Relaxed structures from a DFT study of the reaction TaCl5* → TaCl4* + Cl* on Si-terminated TaSi2(10-12) precovered with 3.9 N(CH3)2 per nm²

They can include metastable forms and reference structures, such as a clean host or a free molecule. Learned potentials proposed many of the starting structures, and made any amorphous part.

A slab (C12H36N6Si60Ta27), relaxed in rev-vdW-DF2 with the first 45 atoms held:
141
Lattice="14.3049 0 0 -4.6427 10.6756 0 0 0 25" pbc="T T F"
Si 10.787 1.638 6
Si 6.519 2.264 6.038
Si -0.298 5.197 6
Si 9.74 5.822 6.038
Si 2.923 8.755 6
Si -1.344 9.381 6.038
Si 13.721 0.529 6.488
Si 2.636 4.087 6.488
Si 5.857 7.646 6.488
Ta 8.317 0.564 6.88
Si 4.068 1.101 6.86
Ta 11.538 4.123 6.88
Si 7.289 4.66 6.86
Ta 0.454 7.681 6.88
Si 10.509 8.218 6.86
Ta 0.257 3.004 7.31
Ta 3.478 6.563 7.31
Ta 6.698 10.121 7.31
Ta 1.67 0.107 7.74
Ta 4.891 3.665 7.74
Ta 8.112 7.224 7.74
Si 9.069 3.049 7.759
Si -2.015 6.607 7.759
Si 1.205 10.166 7.759
Si 12.182 1.921 8.132
Si 1.098 5.48 8.132
Si 4.319 9.038 8.132
Si 6.761 2.045 8.581
Si 2.493 2.671 8.62
Si 9.981 5.604 8.581
Si 5.714 6.229 8.62
Si -1.103 9.162 8.581
Si 8.935 9.788 8.62
Si 9.695 0.936 9.069
Si -1.389 4.494 9.069
Si 1.831 8.053 9.069
Si 0.042 1.508 9.442
Si 3.263 5.067 9.442
Si 6.483 8.625 9.442
Ta 4.291 0.971 9.461
Ta 7.512 4.53 9.461
Ta 10.733 8.088 9.461
Ta 10.536 3.411 9.891
Ta -0.548 6.97 9.891
Ta 2.672 10.528 9.891
Ta 11.944 0.504 10.293
Si 5.038 3.441 10.287
Ta 0.861 4.088 10.287
Si 8.264 7.021 10.3
Ta 4.087 7.647 10.303
Si -2.816 10.554 10.293
Si 8.181 2.308 10.703
Si 11.404 5.871 10.696
Si 0.309 9.424 10.723
Si 12.771 3.052 11.139
Si 2.679 2.474 11.216
Si 1.694 6.64 11.194
Si 9.149 9.6 11.218
Si 4.903 10.185 11.179
Si 5.889 6.062 11.323
Si 5.668 1.352 11.72
Si 8.895 4.911 11.725
Si -2.181 8.493 11.74
Ta 0.3 1.4 12.009
Ta 3.514 4.969 12.004
Ta 6.749 8.547 11.98
Si 10.342 1.909 12.166
Si -0.723 5.468 12.19
Si 2.473 9.029 12.204
Ta 6.509 3.801 12.327
Ta 9.751 7.379 12.34
Ta 3.282 0.264 12.369
Ta 7.926 0.843 12.846
Si 12.145 0.321 12.923
Si 1.099 3.917 12.881
Ta 11.134 4.396 12.859
Si 4.323 7.513 12.932
Ta 0.081 7.935 12.892
Si 4.109 2.696 13.147
Si -3.797 9.805 13.209
Si 7.394 6.312 13.293
Si 12.961 2.731 13.53
Si -2.338 6.797 13.536
Si 8.737 3.214 13.577
Si 0.869 10.353 13.574
Si 5.179 9.837 13.829
Si 1.895 6.166 13.866
N 6.612 0.492 14.811
N 10.004 3.84 14.806
N -1.264 7.478 14.856
H 10.529 1.798 14.986
H 5.794 2.452 14.955
N 7.189 6.322 15.031
H -1.986 9.473 15.042
H 2.48 3.557 15.116
H 5.701 4.839 15.079
H 9.572 5.86 15.205
H 2.748 9.257 15.241
H -0.58 5.491 15.252
H 8.749 7.727 15.286
N 2.245 5.624 15.521
N 5.601 9.452 15.533
C 6.162 1.649 15.603
C 10.444 2.689 15.614
H 4.478 7.683 15.629
C 9.814 4.951 15.746
C -1.68 8.631 15.675
H 11.714 0.265 15.802
C 6.38 5.368 15.767
C -0.895 6.393 15.793
C 2.476 10.178 15.769
C 7.907 7.294 15.85
C 2.516 4.266 15.954
H 11.426 2.909 16.07
H 7.271 8.133 16.135
H 7.019 2.04 16.181
H 5.357 1.357 16.304
H 6.995 4.608 16.292
H 10.759 5.107 16.292
H -2.521 8.359 16.341
C 4.919 8.434 16.3
H -0.826 8.958 16.293
H 3.363 10.59 16.273
H 9.708 2.49 16.416
H 3.518 4.184 16.424
H -1.757 6.142 16.438
H -0.079 6.737 16.436
H 2.011 7.544 16.357
C 6.349 10.355 16.389
H 9.028 4.714 16.485
H 5.758 5.867 16.529
H 1.706 9.941 16.531
H 1.768 3.943 16.706
C 2.274 6.522 16.658
H 8.309 6.819 16.763
H 4.117 8.836 16.949
H 10.342 0.376 16.958
H 5.622 7.922 16.981
H 3.274 6.538 17.13
H 6.922 9.779 17.14
H 1.566 6.193 17.445
